Calculated properties

With r2SCAN on HSE06 geometries, we obtain for a substitutional gold impurity at the silicon site in β-Si3N4 (charge +1, spin 1, about C1 symmetry, nucleus: N with 2 Si at 1.74 to 1.75 Å and 1 Au at 2.04 Å, 2.98 Å from the atom with the most spin) (remark: in a test radical the isotropic part was over 25% off the all-electron value) an isotropic ¹⁴N hyperfine coupling a of 8.13 MHz and an axial ¹⁴N hyperfine coupling b (A∥ = a + 2b) of 4.28 MHz.